First-principles data

Y3Pd2Au3 (P-62m) was studied in r²SCAN, where its CIELAB lightness equals 72, its a* coordinate in CIELAB color space equals 8, its b* equals -1 and its CIELAB chroma equals 8.
Within r²SCAN, CaLaCu2Si2 (P-3m1) is found to have a CIELAB lightness of 76, an a* coordinate in CIELAB color space of -6, a b* of 18 and a CIELAB chroma of 19.
Mg5ZrIr6 (Cmmm) was studied in r²SCAN, where its CIELAB lightness equals 78, its a* coordinate in CIELAB color space equals -1, its b* equals 2 and its CIELAB chroma equals 3.
Within r²SCAN, Sc3ZnN (Cmmm) is found to have a CIELAB lightness of 74, an a* coordinate in CIELAB color space of -3, a b* of 1 and a CIELAB chroma of 3.